formula & case & functional & remark & result \\
\hline
a-HfO$_2$ with OH coverage of 6.7 nm⁻² & Mo atom (bonded to 4 N, and to 2 O of the surface) of intact adsorbed Mo(NMe2)4, coverage 0.84 per nm² & HSE06 ΔSCF on r²SCAN+rVV10 geometries & its lab check passed, but had no case like this; one small patch, and a learned potential made the glass; a lower magnetic state wasn't used; its calibration, in a metal, may not carry over; at best metastable, as a reacted form is lower; less sure for a transition metal in a compound & E$_B$(Mo 3d5/2) (adsorbate-free surface E$_{vac}$ = 0, calibrated to one experimental line) 234.04 eV \\
α-cristobalite SiO$_2$(101) surface with 4.9 F atoms per nm² & surface F atom (bonded to Zr of the adsorbate; 0.4 Å above the adsorbate-free surface's top heavy atom) beside reacted Zr(NMe2)4 (split into C6H18FN3Zr (with F from the slab, on O and Si) and C2H6N (on Si)), coverage 0.61 per nm² & r²SCAN+rVV10 & other products may be lower & F–Zr bond length to the adsorbate 1.94 Å \\